Crystal, System, Method, Remark, Mean static electronic polarizability [Å³]
gaseous W(C2Me2)(CO)4, name: (2-butyne)tetracarbonyltungsten, ωB97M-V without VV10//ωB97X-D3(BJ), not checked against measurements, 23.7
gaseous Mo(NCMe), name: (acetonitrile)molybdenum, ωB97M-V without VV10//ωB97X-D3(BJ), not checked against measurements, 13.7
gaseous GeF3(OH), name: trifluoro(hydroxy)germane, ωB97M-V without VV10//ωB97X-D3(BJ), not checked against measurements, 4.73
gaseous AuCl(PH3), name: chloro(phosphine)gold, ωB97M-V without VV10//ωB97X-D3(BJ), not checked against measurements, 11.1
gaseous Rh(C2H4)2, name: bis(ethylene)rhodium, ωB97M-V without VV10//ωB97X-D3(BJ), not checked against measurements, 13.2
gaseous Mn(OH)(CO)3, name: tricarbonyl(hydroxo)manganese, ωB97M-V without VV10//ωB97X-D3(BJ), not checked against measurements, 11.6
gaseous HfCl3(NMe2), name: trichloro(dimethylamido)hafnium, ωB97M-V without VV10//ωB97X-D3(BJ), not checked against measurements, 17.2
gaseous RhCp(cod), "name: (1,5-cyclooctadiene)(cyclopentadienyl)rhodium", ωB97M-V without VV10//ωB97X-D3(BJ), not checked against measurements, 25.8
gaseous RuH(PF3)3, name: hydridotris(trifluorophosphine)ruthenium, ωB97M-V without VV10//ωB97X-D3(BJ), not checked against measurements, 16.1
gaseous SiH3(vinyl), name: vinylsilane, ωB97M-V without VV10//ωB97X-D3(BJ), not checked against measurements, 8.10
gaseous Me-amd, "name: the neutral radical of the N,N'-dimethylacetamidinato ligand", ωB97M-V without VV10//ωB97X-D3(BJ), not checked against measurements, 10.7
gaseous GeCl3(OiPr), name: trichloro(isopropoxy)germane, ωB97M-V without VV10//ωB97X-D3(BJ), not checked against measurements, 16.6
gaseous GeMe(vinyl), name: methyl(vinyl)germanium, ωB97M-V without VV10//ωB97X-D3(BJ), not checked against measurements, 11.3
gaseous SiMe3(NMe2), name: (dimethylamino)trimethylsilane (DMATMS), ωB97M-V without VV10//ωB97X-D3(BJ), not checked against measurements, 14.6
gaseous SnCl2(NH2)2, name: diamidodichlorotin, ωB97M-V without VV10//ωB97X-D3(BJ), not checked against measurements, 12.5
gaseous NS, name: nitrogen monosulfide, ωB97M-V without VV10//ωB97X-D3(BJ), not checked against measurements, 3.84